Calculations on rhombohedral NaErSe₂ (R-3m, No. 166) with DFT (PBEsol) yield a DOS near E_F (about ±0.2 eV) of 1.511 states/eV per atom, a ⟨v_F⟩ of 0.441 10⁵ m/s, a spin polarization around the Fermi energy of -90.60 % and a maximum atom-resolved spin moment of 2.730 μB.

Calculations on monoclinic BaBiSe₃ (C2/m, No. 12) with DD-PBE0+SOC yield a calculated minimum direct band gap of 1.123 eV.